Simulation summary

RPBE ΔSCF on r²SCAN+rVV10 geometries predicts that a C atom (bonded to 2 H, O and C; one of 4 alike) of intact adsorbed Si(OEt)4 on bare W(110) (coverage 0.88 per nm²) (remark: not checked against measurements; partly dissociated, with a bond stretched by over 18%; at best metastable, as a reacted form is lower) has a core-level C 1s binding-energy shift (relative to C bonded to 2 H, O and C in gaseous Si(OEt)4, after adding the adsorbate-free surface's work function) of -0.70 eV. HSE06 ΔSCF on r²SCAN+rVV10 geometries predicts that a C atom (in C4H12N, which has no bond to the surface; bonded to 3 H and C; one of 2 alike) of reacted HNEt2 (turned into C4H12N (with H from the slab, with no bond to the surface)) on (0001) face of low quartz (α-SiO2), terminated by geminal silanols at 9.7 per nm² (adsorbed at a surface density of 0.70 × 10¹⁴ per cm²) (remark: not checked against measurements; other products may be lower) has a core-level C 1s binding-energy shift (relative to C bonded to 3 H and C in gaseous HNEt2) of 0.49 eV. HSE06 ΔSCF on r²SCAN+rVV10 geometries predicts that a C atom (bonded to H and 2 C, and to Si of the surface) of intact adsorbed acetylacetone (enol) on bare 4H-SiC(11-20) (coverage 0.93 per nm²) (remark: not checked against measurements; at best metastable, as a reacted form is lower) has a core-level C 1s binding-energy shift (relative to C bonded to H and 2 C in gaseous Hacac) of -1.07 eV. HSE06 ΔSCF on r²SCAN+rVV10 geometries gives a C atom (bonded to H, 2 C and Hf; one of 5 alike) of intact adsorbed HfCp(NMe2)3 on pristine Si0.5Ge0.5(100) with buckled dimers in a p(2×2) arrangement (adsorbed at a surface density of 0.82 × 10¹⁴ per cm²) (remark: not checked against measurements; one random arrangement of the alloy; partly dissociated, with a bond stretched by over 18%; at best metastable, as a reacted form is lower) a core-level C 1s binding-energy shift (relative to C bonded to H, 2 C and Hf in gaseous HfCp(NMe2)3) of -0.15 eV.